| Compound | Space group | Case | Theory | Remark | Result | expt. |
|---|---|---|---|---|---|---|
| monoclinic Ga6N5P | Cm | - | PET-OMat-S (machine-learned potential) | - | E_form -0.37 eV per atom | - |
| ScIn7N8 | C2/m | -2% uniaxial strain along [001] | PBE | - | calculated bandgap energy 0.16 eV | - |
| orthorhombic Fe2CoNi | Imm2 | - | PBE | - | E_form 0.05 eV per atom | - |
| orthorhombic ordered Ge0.5Si0.5O2 | Cmmm | +3% uniaxial strain along [010] | GW (G0W0 from PBEsol) | - | calculated bandgap energy 4.79 eV | - |
| ScTeCl | - | sheet | PBEsol | - | electron affinity χ 4.91 eV | - |
| BN | Fmm2 | - | LDA | - | minimum optical phonon frequency ω_min at the Γ point (imaginary modes negative) 729.6 cm-1 | - |
| tetragonal WGeSi | I4mm | -1% biaxial strain in the (001) plane | PBE | - | perpendicular strain ε_⊥ along the (001) normal 0.454 % | - |
| ZrSiO4 | Cmmm | - | PW91 | - | m_e* 0.58 mₑ | - |
| tetragonal In2GaAs3 | I-4m2 | - | PBE | - | a 4.271 angstrom; unit cell dimension c 18.17 angstrom; calculated density 5.251 g/cc; average nearest-neighbor distance ⟨d_NN⟩ 2.597 angstrom | - |
| rhombohedral MnPbSTe | R3m | - | PBE | not the ground state | mean atomic volume 26.1 Å^3/atom | - |
| tetragonal MnFeCo | I4mm | +2% uniaxial strain along [100], other dimensions held | PBEsol | - | density of electronic states g(E) within roughly 0.2 eV on either side of the Fermi level 1.103 states/eV per atom; average v_F 2.699 10⁵ m/s; largest local spin magnetic moment μ_spin 2.425 Bohr magnetons; elastic strain energy 3.382 meV atom⁻¹ | - |
| B1 indium mononitride | - | - | r2SCAN | - | polycrystalline Poisson's ratio ν (Hill average) 0.254; polycrystalline longitudinal elastic wave velocity v_l 6.266 km s⁻¹; aggregate shear-wave velocity V_S 3.599 km s⁻¹; Debye temperature derived from elastic moduli 510.4 K | InN (P63mc): Debye temperature 660 K (298 K) |